Calculated properties

ωB97M-V//ωB97X-D3(BJ) predicts that gaseous SbO2 (name: antimony dioxide) (remark: not checked against measurements) has an IP_vert of 10.31 eV, an electron affinity (vertical) of 3.20 eV, an adiabatic electron affinity of 3.47 eV and a vertical electron detachment energy of the anion of 3.58 eV.
CCSD(T)//ωB97X-D3(BJ) predicts that gaseous HfS (name: hafnium monosulfide) (remark: not checked against measurements) has an IP_vert of 7.62 eV and an AIE of 7.63 eV.
ωB97M-V//ωB97X-D3(BJ) predicts that gaseous GeOCl2 (name: dichlorooxogermanium) has an IP_vert of 10.81 eV.
B2GP-PLYP-D3(BJ)//ωB97X-D3(BJ) predicts that gaseous tBu-amd (name: the neutral radical of the N,N'-di-tert-butylacetamidinato ligand) (remark: not checked against measurements) has an IP_vert of 8.61 eV, an AIE (cation rearranges) of 5.01 eV, an electron affinity (vertical) of 1.92 eV and a vertical electron detachment energy of the anion of 2.20 eV.
r2SCAN-D4//ωB97X-D3(BJ) gives gaseous As(OH)3 (name: trihydroxyarsine) (remark: not checked against measurements) an IP_vert of 10.36 eV, an AIE of 9.56 eV, an adiabatic electron affinity (AEA) with the anion as a loose complex of fragments of 0.48 eV and a VDE (fragmented anion, loosely held together) of 1.55 eV.
B2GP-PLYP-D3(BJ)//ωB97X-D3(BJ) predicts that gaseous ZrH2Cl2 (name: dichlorodihydridozirconium) (remark: not checked against measurements) has an IP_vert of 11.10 eV, an AIE (cation rearranges) of 8.38 eV, an electron affinity (vertical) of 0.98 eV, an adiabatic electron affinity of 1.32 eV and a vertical electron detachment energy of the anion of 1.58 eV.
ωB97M-V//ωB97X-D3(BJ) gives gaseous SiH(NH2)3 (name: triaminosilane) (remark: not checked against measurements) an IP_vert of 9.36 eV and an AIE of 8.75 eV.
CCSD(T)//ωB97X-D3(BJ) gives gaseous CoCl2Br (name: bromodichlorocobalt) (remark: not checked against measurements) an IP_vert of 10.95 eV, an AIE (cation rearranges) of 10.36 eV and an adiabatic electron affinity of 4.41 eV.